Computed values

Task: estimate the r2SCAN result for the (100) Co₃FeSc₄ surface (#139) (4.3 Å thick layer).
Answer: electronic density of states near the Fermi level (within about 0.2 eV) 0.813 states/eV per atom, spin polarisation near the Fermi level -42.60 % and largest atomic spin magnetic moment 2.590 μ_B

Task: estimate the r2SCAN result for the (100) HgSnS₂ surface (#2) (3.7 Å thick layer).
Answer: electronic density of states near the Fermi level (within about 0.2 eV) 0.214 states/eV per atom

Q: What does LDA give for a (10-10) film of Zr6PdSe2 (about 13 Å thick (on the ordered crystal's own axes), with Hf for the outermost Zr)?
A: The electronic density of states near the Fermi level (within about 0.2 eV) is 0.937 states/eV per atom.

Task: estimate the r2SCAN result for a (001) thin film of AlY (thickness ~11 Å, In replacing the outermost Al atoms).
Answer: electronic density of states near the Fermi level (within about 0.2 eV) 0.755 states/eV per atom

Task: estimate the PBEsol result for the (111) Ga₂Sc₆N surface (#225) (15.0 Å thick layer).
Answer: electronic density of states near the Fermi level (within about 0.2 eV) 0.989 states/eV per atom

Task: estimate the PBEsol result for the (10-10) surface of InAl2C (P63/mmc) (5.4 Å film).
Answer: electronic density of states near the Fermi level (within about 0.2 eV) 0.223 states/eV per atom

Q: What does PBEsol give for the (112̄0) Sn₂Pd₃Mg₂ surface (#160) (4.5 Å thick layer)?
A: The electronic density of states near the Fermi level (within about 0.2 eV) is 0.502 states/eV per atom.

Q: What does r2SCAN give for Ba4CaZn (P4/mmm)?
A: The electronic density of states near the Fermi level (within about 0.2 eV) is 1.405 states/eV per atom.

Task: estimate the TM result for the (010) Y₅TeSe₅ surface (#12) (8.6 Å thick layer).
Answer: electronic density of states near the Fermi level (within about 0.2 eV) 0.368 states/eV per atom

Q: What does r2SCAN give for the (100) surface of LaYSbO2 (I4mm) (9.8 Å film)?
A: The electronic density of states near the Fermi level (within about 0.2 eV) is 0.183 states/eV per atom.

Q: What does HISS give for the (100) Mo₂V₇ surface (#12) (13.5 Å thick layer)?
A: The electronic density of states near the Fermi level (within about 0.2 eV) is 0.705 states/eV per atom.

Task: estimate the GAM result for RhNb (#11).
Answer: electronic density of states near the Fermi level (within about 0.2 eV) 0.799 states/eV per atom and Fermi-surface average of v_F 4.186 10⁵ m/s

Task: estimate the SG4 result for the (110) In₂Sc₃Te₆ surface (#12) (17.8 Å thick layer).
Answer: electronic density of states near the Fermi level (within about 0.2 eV) 0.253 states/eV per atom

Q: What does LDA give for the (110) surface of FeSi2 (P4/mmm) (5.7 Å film)?
A: The electronic density of states near the Fermi level (within about 0.2 eV) is 0.833 states/eV per atom.

Task: estimate the HSE06 result for Ru₄VGe₃ (#139).
Answer: electronic density of states near the Fermi level (within about 0.2 eV) 0.096 states/eV per atom and largest atomic spin magnetic moment 1.247 μ_B

Q: What does PBEsol give for the (112̄0) Nb₂SC MAX phase surface (#194) (4.9 Å thick layer)?
A: The electronic density of states near the Fermi level (within about 0.2 eV) is 0.496 states/eV per atom.

Q: What does HSE12s give for the (11-20) surface of Mg3Y4Bi (R-3m) (8.0 Å film)?
A: The electronic density of states near the Fermi level (within about 0.2 eV) is 0.833 states/eV per atom.

Q: What does HSE06 give for the (110) surface of Sc2RuCo (P4/mmm) (8.8 Å film)?
A: The electronic density of states near the Fermi level (within about 0.2 eV) is 0.670 states/eV per atom.

Q: What does HSE06 give for the (110) YLa₄Se₅ surface (#139) (8.9 Å thick layer)?
A: The electronic density of states near the Fermi level (within about 0.2 eV) is 0.372 states/eV per atom.

Task: estimate the r2SCAN result for the (010) MoCrY₂CSi₂ surface (#8) (7.4 Å thick layer).
Answer: electronic density of states near the Fermi level (within about 0.2 eV) 0.458 states/eV per atom

Q: What does PBEsol give for the (112̄0) Pd₂Co₃Fe surface (#156) (5.2 Å thick layer)?
A: The electronic density of states near the Fermi level (within about 0.2 eV) is 0.969 states/eV per atom, the spin polarisation near the Fermi level is -75.71 % and the largest atomic spin magnetic moment is 2.949 μ_B.

Task: estimate the HSE06 result for the (010) surface of Sr4Ag (Fdd2) (11.3 Å film).
Answer: electronic density of states near the Fermi level (within about 0.2 eV) 0.758 states/eV per atom

Task: estimate the TM result for the (100) surface of NpFe2Ge2 (I4/mmm) (4.0 Å film).
Answer: electronic density of states near the Fermi level (within about 0.2 eV) 0.692 states/eV per atom, spin polarisation near the Fermi level 26.00 % and largest atomic spin magnetic moment 1.820 μ_B

Task: estimate the HSE06 result for SnInTi₄C₂ (#187).
Answer: electronic density of states near the Fermi level (within about 0.2 eV) 0.293 states/eV per atom